strained GaP:Be with N_Be = 1×10¹³ cm⁻³ and ε = +0.6% by VASP (r²SCAN) (remark: the next with an even envelope) → next-level splitting 33.7 meV
hexagonal BaIr₂Th₃ [#191] by r²SCAN+rVV10 → formation energy from the elements -0.60 eV atom⁻¹
SrCa2N2 [P-3m1] by r2SCAN meta-GGA → atomic volume 18.4 Å³ per atom
tetragonal CdPd₂Y₅ [#140] by r2SCAN meta-GGA → maximum local moment m_max 0.07 μ_B, magnetic polarization J 0.04 T, magnitude of the spin polarization at the Fermi level 3 %, energy change from FM to the most stable non-FM ordering 4 meV per magnetic atom
SiC: 4H-SiC with 1 C and 1 N added, and 2 Si removed, structure fe1861 by our DFT code (PBEsol) → relative energy (starting structure = 0) -6.98 eV
rhombohedral In₂MgSe₄ [#166] by HSE06+D3 → atomic volume 26.1 Å³ per atom
monoclinic KMoNaO₄ [#12] by r2SCAN meta-GGA → net magnetic moment μ 0.00 μB/atom
Si: the Si(001) surface with 1 Ge, 1 O, 1 Si and 3 H added, structure 1aa37b by our DFT code (PBEsol) → relative energy (starting structure = 0) 0.16 eV